Simulation summary

formula	space group	case	expt.	theory	remark	result
SnC3Si6	Cm	-	-	PBEsol	-	bulk elastic modulus 129 GPa
K2CdSnO4	I-4	-	-	HSE06	-	theoretical energy band gap 3.15 eV
Ag3Tl2BiO6	C2/m	-	-	PBE0-1/3+SOC	-	volume 16.7 Å³/atom
CdAg5	P4/mmm	-	-	mBEEF	-	formation energy from the elements -0.02 eV/atom
HfZrSbN	P-6m2	-	-	PBEsol	-	volume 16.7 Å³/atom
MgScInGa	Pmmm	-	-	HSE12s	-	theoretical energy band gap 0.00 eV
wurtzite zinc monoxide	-	-2.4% biaxial strain in the (10-10) plane	-	PBEsol	-	elastic strain energy 7.630 meV atom⁻¹; mean in-plane stress (negative in compression) -4.249 GPa
SrPdCd4	F-43m	-	-	SevenNet-0 (machine-learned potential)	-	lowest zone-center optical phonon frequency (negative if imaginary) -33.93 cm^-1
AcCuSO6	P312	-	-	r2SCAN	-	volume 12.2 Å³/atom
CrAg8	I4/mmm	-	-	HSE06	-	net magnetic moment μ 0.51 μB per atom
InBrCl2	P1	-	-	rVV10	-	theoretical energy band gap 2.45 eV
CaMg2PAs	P3m1	-	-	r2SCAN	-	electron effective mass m* 0.40 m_0
V2MoAu	P4/mmm	on the lattice of Ti2MoAu	-	PET-MAD-S 1.6 (machine-learned potential)	-	lowest zone-center optical phonon frequency (negative if imaginary) 91.94 cm^-1
aluminum orthotantalate	I41md	-	AlTaO4 (alumotantite, Pbcn): density = 7.47 g/cm³	HSE06	-	calculated density 7.317 g/cm^3; average distance from each atom to its closest neighbor 1.901 Å; lattice parameter a 6.466 Å; unit-cell edge length c 5.904 Å; average distance from Ta to its 6 nearest neighbors 1.979 Å
TiNb2C2	R-3m	-	-	BEEF-vdW	-	theoretical energy band gap 0.00 eV
TiMoS3Se	P3m1	+1.5% uniaxial strain along [11-20]	-	rVV10	without LO-TO splitting	ω_max(Γ) 394 cm^-1
Y2Ru3Ni	R-3m	-	-	PET-OMat-S (machine-learned potential)	-	volume 17.2 Å³/atom
Ga6AlN7	R3m	-	-	PET-MAD-S 1.6 (machine-learned potential)	-	lowest zone-center optical phonon frequency (negative if imaginary) 69.40 cm^-1; average κL at 300 K 127.9 W/m·K; 300 K lattice thermal conductivity (LTC) transverse to the c axis 141.6 W/m·K; κL,c(300 K) 100.5 W/m·K; isotopically pure lattice thermal conductivity κ_pure at 300 K, averaged over x, y and z 151.1 W/m·K
LuNi2P2	P-3m1	-	-	PBEsol	-	formation energy from the elements -0.98 eV/atom
yttrium oxyorthogermanate	Cmc21	-	-	r2SCAN	without LO-TO splitting	ω_max(Γ) 840 cm^-1
BaPtN	P42/mmc	-	-	r2SCAN	-	density of states within about 0.2 eV of the Fermi energy 0.283 states/eV per atom
ZnPS3	R-3	-	-	LDA	-	formation energy from the elements -0.52 eV/atom
ScZnCoGa	F-43m	-	-	PBEsol	-	bulk elastic modulus 127 GPa
Fe2Ta2Te5Se	Pm	-	-	r2SCAN+D3(BJ)	-	calculated density 7.829 g/cm^3; average distance from each atom to its closest neighbor 2.608 Å; lattice parameter a 7.393 Å; lattice parameter b 3.629 Å; unit-cell edge length c 10.02 Å; angle β between the conventional lattice vectors a and c 110.1 deg
MoPt	P-6m2	on the lattice of MoRu	-	PBEsol	-	theoretical energy band gap 0.00 eV
Mg2Sc2Cu	I4/mmm	-	-	SevenNet-0 (machine-learned potential)	-	volume 21.2 Å³/atom
P2O2S	P-3m1	-	-	LAK	-	theoretical energy band gap 0.00 eV
RbLaO2	R3m	-	-	PBEsol	-	formation energy from the elements -2.66 eV/atom
Zr4AgZn3	P4/mmm	-	-	HSEsol	-	theoretical energy band gap 0.00 eV
D019 Ti3In	P63/mmc	-	-	r2SCAN+rVV10	doubtful: it includes the strain energy of another functional's geometry	E − E(Pm-3m) -15.67 meV atom⁻¹
beta-Si3N4	P63/m	+1% biaxial strain in the (0001) plane	-	r2SCAN+rVV10	-	elastic strain energy 3.626 meV atom⁻¹; mean in-plane stress (negative in compression) 5.853 GPa
SnSi6C	P3m1	at 5 GPa	-	LDA	-	density of states within about 0.2 eV of the Fermi energy 0.191 states/eV per atom